HfZr2Tl6Ga3 (Fmmm) was studied in GGA-PBEsol, where its density of states within about 0.4 eV of the Fermi level equals 0.385 states/eV per atom, its shear modulus (Hill average) equals 42.82 GPa, its Young's modulus (Hill average) equals 110.0 GPa, its highest zone-centre vibration of the computed cell equals 173.4 cm⁻¹, its energy of mixing from ZrTl2Ga and HfTl2Ga in the I4/mmm structure equals -0.523 meV/atom and its Poisson's ratio (Hill average) equals 0.284.